Formula & Symmetry & Case & Method & Remark & ¹⁴N Fermi contact hyperfine constant [MHz] & ¹⁴N anisotropic hyperfine constant b (A∥ = a + 2b) [MHz] \\
\hline
wurtzite AlN & P63mc & Ca on Al's site, charge +1, spin 1, about Cs symmetry, nucleus: N with 4 Al at 1.85 to 1.90 Å, 2.82 Å from the atom with the most spin, mean of 2 alike & r2SCAN on HSE06 geometries & in a test radical the isotropic part was over 25% off the all-electron value & 2.08 & 1.78 \\